Computed values

- K5H4F [C2/m]: HSE volume 21.9 Å^3/atom
- hexagonal Li5 Ni1 [P-62m]: GGA-PBEsol calculated band gap Eg 0.00 eV
- SrScPd2Al [I-4m2]: MS1 volume 22.0 Å^3/atom
- trigonal S2 Se4 Zr3 [P-3m1], +1% equibiaxial strain in (0001): HSE06+D3(BJ) volume 23.3 Å^3/atom
- hexagonal Ni2 Si3 [P63/mmc]: GGA-PBEsol E_form -0.49 eV atom⁻¹
- tetragonal Hf1 N4 V1 Zr2 [I4/mmm]: PET-OMat-S (machine-learned potential) (remark: not the ground state) second-order elastic constant C44 99.08 GPa, ν (Hill average) 0.275, longitudinal acoustic velocity (polycrystalline average) 6.977 km/s, polycrystalline transverse sound velocity 3.890 km/s, θD from elastic constants 572.9 K
- rhombohedral H6 I1 Na1 [R-3m]: GGA-PBEsol (remark: doubtful) volume 18.6 Å^3/atom
- orthorhombic Ca1 O3 Ta1 [Imma]: r²SCAN crystal density 7.253 g/cc, ⟨dNN⟩ 2.096 Å, a-axis length 5.608 Å, unit-cell edge length b 7.835 Å, c-axis lattice parameter 5.608 Å, average nearest-neighbor distance at the 12-coordinate Ca site 2.811 Å
- CuAgHgSiTe4 [I-4]: LDA E_form -0.06 eV atom⁻¹
- MoPd3 [R-3m], +6.75% shear strain between [1-100] and [11-20]: AM05 electronic DOS in a window of about ±0.2 eV centered on the Fermi energy 0.989 states/eV per atom, average Fermi velocity 3.992 10⁵ m/s
- tetragonal ordered Sr0.25Ba0.75S [P4/mmm]: GGA-PBEsol bulk modulus K 48 GPa
- tetragonal Fr2 H3 Rb1 [I4/mmm], -3% equibiaxial strain in (100): PET-MAD-S 1.6 (machine-learned potential) volume 30.6 Å^3/atom
- cubic Mo1 Re1 V2 [F-43m]: HSE03 volume 14.0 Å^3/atom
- cubic Al1 Ni1 Ru1 Ti1 [F-43m]: PET-OMat-S (machine-learned potential) volume 13.5 Å^3/atom
- tetragonal Ga1 Ir2 Zr1 [I4/mmm]: LDA electronic DOS in a window of about ±0.2 eV centered on the Fermi energy 0.257 states/eV per atom, average Fermi velocity 8.132 10⁵ m/s
- orthorhombic Cd2 Mg1 S3 [Imm2]: GGA-PBEsol minimum optical phonon frequency ω_min at the Γ point (imaginary modes negative) 54.27 cm-1, mean phonon thermal conductivity κph at a temperature of 300 K 9.361 W m⁻¹ K⁻¹, κl,avg (300 K, no isotope scattering) 9.639 W m⁻¹ K⁻¹